Simulation summary

crystal, symmetry, system, functional, ²⁷Al quadrupolar coupling constant [MHz], ∫(ρ↑ − ρ↓) dV over the atom's Voronoi cell [electrons]
α-Al2O3, R-3c, "Rh on Al's site, charge -1, spin 1/2, about C1 symmetry, nucleus: Al with 6 O at 1.82 to 2.03 Å, 2.76 Å from the atom with the most spin", r2SCAN on HSE06 geometries, -1.82, -0.001